{"compound": "bare W(110) surface", "system": "HfCl4 adsorbed on a full inhibitor layer of ethanol (bound by EtOH → C2H5O* + ½ H2; 6.7 per nm²), A = 1.48 nm², P = 10 Pa", "method": "transition-state theory on rev-vdW-DF2//r²SCAN+rVV10", "remark": "not checked against measurements; with estimated vibrations", "log10 θeq of the intact molecule at 250 °C, neglecting reactions": -9.8}
{"compound": "bare Mo(110) surface", "system": "reaction Mo(MeCp)(CO)2(NO) → Mo(MeCp)(CO)2(NO)* (between the inhibitors; Mo(MeCp)(CO)2(NO) = dicarbonyl(methylcyclopentadienyl)(nitrosyl)molybdenum) at a full inhibitor layer of (dimethylamino)trimethylsilane (bound by SiMe3(NMe2) → SiC5H14N* + ½ H2; 2.0 per nm²), 1.54 nm² surface unit cell", "method": "rev-vdW-DF2//r²SCAN+rVV10", "remark": "not checked against measurements; the inhibitors move aside, over an unknown barrier", "reaction energy before product desorption, relative to the separated reactants [eV]": -5.08}
{"compound": "gaseous RuI(CO)4", "system": "name: tetracarbonyliodoruthenium", "method": "ωB97M-V//ωB97X-D3(BJ)", "remark": "not checked against measurements", "vertical ionisation energy (VIE) [eV]": 7.69, "adiabatic ionization potential [eV]": 7.45, "EA (adiabatic) [eV]": 2.68}
{"compound": "NH2* on Co/Si-terminated CoSi(100)", "method": "rev-vdW-DF2", "remark": "this method missed its lab check", "energy of formation from NH3(g) and H2(g) [eV]": -0.94}
{"compound": "the product complex of the gas-phase ligand exchange Ni(CH2CHCH2)Cp + SiH2Cl2 → NiHCp + SiHCl2CH2CHCH2", "system": "singlet", "method": "ωB97X-D3(BJ)", "ΔS(298 K, 1 bar) relative to separated reactants [J/(mol K)]": -176.1, "Hirshfeld charge of the first reactant fragment [e]": 0.03}
{"compound": "BSn3Zr5", "space_group": "P63/mcm", "system": "at the r2SCAN equilibrium geometry", "method": "r²SCAN + Boltzmann transport with a constant mean free path", "remark": "not checked against measurements", "transverse orbital magnetoresistance Δρ/ρ at Bλ = 100 T nm (averaged over three axes) [%]": 3.9, "transverse orbital magnetoresistance Δρ/ρ at Bλ = 1000 T nm (averaged over three axes) [%]": 66, "three-axis-averaged longitudinal orbital magnetoresistance at Bλ = 100 T·nm [%]": 1.7, "three-axis-averaged longitudinal orbital magnetoresistance at Bλ = 1000 T·nm [%]": 20}
{"compound": "a-InGaZnO4 (low density, 5.24 g/cc)", "system": "In atom (neighbours O at 2.08, 2.12, 2.12, 2.16 and 2.28 Å; nearest metal In at 3.15 Å; 4.24 Å from the defect) at an O vacancy (charge +1; the missing O was bonded to 2 Ga and 1 Zn; nearest metals Ga at 1.8 Å, Ga at 1.8 Å, Zn at 2.2 Å, Ga at 3.2 Å and In at 3.4 Å)", "method": "HSE06 on r²SCAN geometries", "remark": "not checked against measurements; a learned potential made the glass; this method's Ga and In couplings were 30 to 70% too small in two measured radicals; the isotropic part lacks core polarization; this form is never the stable one in HSE06", "isotropic hyperfine parameter a for In-115 [MHz]": 87.0, "¹¹⁵In hyperfine coupling tensor principal component (smallest in magnitude) [MHz]": 83.0, "middle eigenvalue of the In-115 hyperfine matrix (ordered by magnitude) [MHz]": 83.0, "strongest principal hyperfine coupling to the indium-115 nucleus [MHz]": 94.0}
{"compound": "bare TiN(100)", "system": "reaction [C2H6N]* + Ru(EtCp)(dmpd) → dmpd* + [C2H6N]Ru(EtCp)* (Ru(EtCp)(dmpd) = (2,4-dimethylpentadienyl)(ethylcyclopentadienyl)ruthenium) at a full inhibitor layer of bis(dimethylamino)dimethylsilane (bound by SiMe2(NMe2)2 → SiC4H12N* + C2H6N*; 1.1 per nm²), less one molecule per cell,, 1.78 nm² cell, gas at 10 Pa", "method": "transition-state theory on r²SCAN+rVV10", "remark": "not checked against measurements; a structure isn't fully relaxed; from a constrained structure, not a true saddle; its electronic state is in doubt; other bonds change too; with estimated vibrations", "log10 of the net rate per site in s⁻¹ at 150 °C, for this reaction in the absence of competing ones": -34.1, "log10 of the net rate per site in s⁻¹ at 250 °C, for this reaction in the absence of competing ones": -27.9, "log10 of the net rate per site in s⁻¹ at 350 °C, for this reaction in the absence of competing ones": -23.6}